formula  case  method  Ti–O bond length to the ligand's alcohol group [Å]  smallest bond length r(Ti–O) to a ligand carboxyl group [Å]  longest Ti–O(carboxyl) bond length [Å]  Ti–O(hydroxo) bond length [Å]  shortest titanium–water bond length [Å]  maximum Ti–O(water) bond length [Å]
[Ti(C6H6O7)(OH)(H2O)2]⁺ dissolved in water  distorted octahedral, singlet, ligand bound by 1 alcohol O and 2 carboxyl O, protonated at carboxyl O ×2; ligand, in any protonation state: citrate  B3LYP-D4/C-PCM with no outer waters  1.813  1.963  2.186  1.785  2.078  2.113